Computed values

Formula, Space group, System, Functional, Remark, "E − E_ref (no ZPE, ref. = most stable site in r2SCAN, with He adjacent to 1 Ni + 1 Al) [eV]"
AlNi, Pm-3m, "interstitial He, another low site, He next to 2 Ni and 4 Al, 1.43 Å from the nearest ideal Ni site", r2SCAN, not checked against measurements, 0.02